formula; space group; case; theory; remark; integrated spin density summed over all La sites [electrons]; integrated spin density summed over all O sites [electrons]; integrated spin density summed over all Zn sites [electrons]
hexagonal La2O3; P-3m1; Zn on La's site, charge 0, spin 1/2, about Cs symmetry; HSE06 hybrid DFT; a lower, rearranged state exists; -0.01; 1.01; 0.00